First-principles data

When an interstitial hydrogen atom (Hᵢ) in amorphous La₂O₃ is calculated with HSE06 (remark: this method missed its lab check; a learned potential made the glass), the site-to-site standard deviation of the vertical transition level (0 → +1) relative to the valence band maximum is 0.22 eV and the site-to-site standard deviation of the vertical transition level (-1 → 0) relative to the valence band maximum is 0.13 eV.
We ran r2SCAN on amorphous Se-S-Si (19 at.% S and 13 at.% Si, balance Se) (remark: a learned potential made the glass) and found that its static relative permittivity ε_r is 6.904.
When amorphous Al83Hf17 oxynitride with 28% N is calculated with r²SCAN with HSE06's shift (remark: a learned potential made the glass), the computed E_Tauc is 4.449 eV and the real part of the refractive index at 633 nm is 1.908.
When amorphous Si₀.₇₄₄C₀.₂₅₆:H (22 at.% H, mass density 1.937 g cm⁻³) is calculated with r²SCAN with HSE06's shift (remark: a learned potential made the glass; this method failed a lab check: refractive index), the real part of the refractive index at 633 nm is 3.059.
We ran r²SCAN+rVV10 on amorphous Si:H (8 at.% H, mass density 2.207 g cm⁻³) (remark: a learned potential made the glass; this method failed its lab check; its conductivities tend to be low) and found that its κ_AF at 100 K is 0.437 W/m·K, its κ_AF at 150 K is 0.571 W/m·K, its κ_AF at 200 K is 0.646 W/m·K, its κ_AF at 250 K is 0.691 W/m·K, its κ_AF at 400 K is 0.748 W/m·K and its κ_AF at 500 K is 0.763 W/m·K.
When amorphous silicon aluminum strontium titanium oxide (Si₀.₅Al₀.₁₈Sr₀.₁₈Ti₀.₁₄O₁.₇₃) is calculated with r2SCAN (remark: a learned potential made the glass), the static relative permittivity ε_r is 7.546.
When amorphous Ge85Al10La5 oxide is calculated with r²SCAN+rVV10 (remark: a learned potential made the glass), the mass density is 3.91 g/cm3.
We ran r²SCAN+rVV10 on amorphous lanthanum hafnium zirconium silicon oxide (La₀.₅₃Hf₀.₂₃Zr₀.₁₇Si₀.₀₇O₁.₇₃₅) (remark: a learned potential made the glass) and found that its minimum thermal conductivity κ_min at 300 K from the Cahill model is 0.78 W/m·K, its Cahill minimum lattice thermal conductivity κ_min at high temperature is 0.85 W/m·K, its longitudinal wave velocity is 4.61 km/s and its transverse elastic wave velocity is 2.30 km/s.
When amorphous Si77N18B5 at 2.387 g/cm³ is calculated with r²SCAN+rVV10 (remark: a learned potential made the glass), the harmonic lattice specific heat C_V at 100 K is 0.267 kJ/(kg K), the harmonic lattice specific heat C_V at 150 K is 0.436 kJ/(kg K), the harmonic lattice specific heat C_V at 200 K is 0.567 kJ/(kg K), the harmonic lattice specific heat C_V at 250 K is 0.664 kJ/(kg K), the harmonic lattice specific heat C_V at 300 K is 0.735 kJ/(kg K) and the harmonic lattice specific heat C_V at 400 K is 0.828 kJ/(kg K).
When amorphous indium tin zinc silicon oxide (In₀.₆₄Sn₀.₁₈Zn₀.₁₃Si₀.₀₅O₁.₅₅) is calculated with r²SCAN+rVV10 (remark: a learned potential made the glass), the average In Born effective charge Z* is 3.28 e, the average O Born effective charge Z* is -2.10 e, the average Si Born effective charge Z* is 3.31 e, the average Sn Born effective charge Z* is 3.99 e and the average Zn Born effective charge Z* is 2.16 e.
We ran r²SCAN+rVV10 on amorphous Al-W-O (cation ratio Al:W = 85:15) (remark: a learned potential made the glass) and found that its harmonic lattice specific heat C_V at 100 K is 0.184 kJ/(kg K), its harmonic lattice specific heat C_V at 150 K is 0.307 kJ/(kg K), its harmonic lattice specific heat C_V at 200 K is 0.414 kJ/(kg K), its harmonic lattice specific heat C_V at 250 K is 0.502 kJ/(kg K), its harmonic lattice specific heat C_V at 300 K is 0.572 kJ/(kg K) and its harmonic lattice specific heat C_V at 400 K is 0.668 kJ/(kg K).
We ran r²SCAN+rVV10 on amorphous Ge35Sb32S33 (remark: a learned potential made the glass; this method failed its lab check; its conductivities tend to be low) and found that its κ_AF at 100 K is 0.157 W/m·K, its κ_AF at 150 K is 0.169 W/m·K, its κ_AF at 200 K is 0.174 W/m·K, its κ_AF at 250 K is 0.177 W/m·K, its κ_AF at 400 K is 0.180 W/m·K and its κ_AF at 500 K is 0.181 W/m·K.